Calculated properties

Q: What does PBEsol give for a neutral Mg vacancy (site 2 of 3) in SrMg5 in P4/mmm (54-atom cell, Mg-rich) (remark: doubtful)?
A: The energy of formation is 0.6 eV.

Task: estimate the r2SCAN result for a neutral V_Si center in orthorhombic BaSi (barium monosilicide) in Pnma (Si-rich limit, 32-atom supercell).
Answer: energy of formation 1.7 eV